{"formula": "In3PS3", "sg": "Pmn21, #31", "xc": "r2SCAN+rVV10", "mean energy of the filled sulfur 3p states measured from the valence band edge [eV]": -2.50}
{"formula": "KPHSe3", "sg": "C2/m", "xc": "r2SCAN+rVV10", "mean energy of the filled selenium 4p states measured from the valence band edge [eV]": -2.43}
{"formula": "TlMnCrSe3", "sg": "P21/m", "xc": "r2SCAN", "mean energy of the filled chromium 3d states measured from the valence band edge [eV]": -2.28, "Se 4p orbital occupancy per atom": 4.7, "mean energy of the filled selenium 4p states measured from the valence band edge [eV]": -2.95}
{"formula": "SrCuInS3", "sg": "P21/m", "xc": "r2SCAN", "mean energy of the filled sulfur 3p states measured from the valence band edge [eV]": -3.42}